CoBO3 (space group R-3c, No. 167), temperature: 300, grain: 20, mass of: Co, mass: 27.0
functional: Boltzmann equation in r2SCAN, with Co's mass set to 27
mean lattice thermal conductivity in grains of 20 nm at 300 K by the Boltzmann equation in r2SCAN, with one element's mass changed: 21.34 W/(m K)

magnesium selenate (space group Cmcm, No. 63)
functional: HSE06 hybrid DFT
calculated band gap: 5.18 eV

LiCaAsO4 (space group P31c)
functional: r2SCAN meta-GGA
remark: without LO-TO splitting
highest zone-center phonon frequency: 912 cm⁻¹

InKSb3P (space group P2_1/m, No. 11)
functional: r2SCAN meta-GGA
lattice thermal conductivity along a at 300 K by the Boltzmann equation in r2SCAN: 1.81 W/(m K)
lattice thermal conductivity along b at 300 K by the Boltzmann equation in r2SCAN: 4.30 W/(m K)
lattice thermal conductivity along c at 300 K by the Boltzmann equation in r2SCAN: 0.97 W/(m K)
free path beyond which half of the heat is carried at 300 K by the Boltzmann equation in r2SCAN: 25.4 nm
mean lattice thermal conductivity with one isotope of each element at 300 K by the Boltzmann equation in r2SCAN: 2.37 W/(m K)
share of the heat-carrying phonons' scattering that is by four-phonon collisions at 300 K by the Boltzmann equation in r2SCAN: 11.3 %

(100) Hf3Sr2O8 surface (space group C2/m, No. 12)
functional: r2SCAN meta-GGA
ionization potential: 3.65 eV

ZrHf2N4 (space group Cmcm, No. 63)
functional: r2SCAN meta-GGA
calculated least direct gap: 0.49 eV

Pt3CuO4 (space group Cmmm, No. 65)
functional: r2SCAN+U
shear modulus: 45 GPa
Young's modulus: 124 GPa

SrCaTa3NbSi8O28 (space group P1)
functional: r2SCAN meta-GGA
bulk modulus: 83 GPa